Calculated properties

crystal  symmetry  case  functional  result
pyrochlore In2Ge2O7  -  -  HSE06  formation energy from the elements -1.66 eV atom⁻¹
KCoPt2O6  P-31m  temperature: 300  r2SCAN+U  largest principal value of the r2SCAN+U BTE lattice thermal conductivity tensor at 300 K 30.67 W/m-K; orientation-averaged κ_ph at 300 K with all elements monoisotopic (Boltzmann transport, r2SCAN with a Hubbard U correction) 21.06 W/m-K; r2SCAN+U BTE 4ph share of heat-carrying phonon scattering at T = 300 K 10.0 %; mean free path at which the normalized cumulative κ_ph reaches 0.5 at 300 K in r²SCAN+U BTE calculations 68.9 nm; κ_L along a at 300 K (BTE, r2SCAN+U) 30.67 W/m-K; b-axis κ_L at 300 K from the phonon BTE with r2SCAN+U 30.67 W/m-K
ordered Ge0.5Si0.5C  P3m1  (11-20)-oriented surface  r²SCAN  surface energy σ 2.53 J m⁻²
NbTeSe4  P21/c  wavelength: 633, thickness: 10  r2SCAN, from the optical spectrum  intraband plasma energy ħω_p 4.00 eV
Zn2SiO4  I-42d  temperature: 300  r²SCAN  c-axis lattice thermal conductivity at 300 K from the Boltzmann transport equation with r2SCAN 10.93 W/m-K; r2SCAN lattice thermal conductivity to linear CTE ratio κ_L/α at 300 K 4.61 MW/m
InPF6  R-3  -  r²SCAN  magnetization M 0.00 μB/atom
MgHf9Ga2Sb4  I-42m  -  r2SCAN+rVV10  density 11.56 g/cm3; energy relative to competing phases 44 meV atom⁻¹; cohesive energy 5.55 eV atom⁻¹; D(E_F) 0.49 per eV per atom
Cu3Ga  Pm-3m  (221)-oriented surface  r²SCAN  surface energy σ 1.42 J m⁻²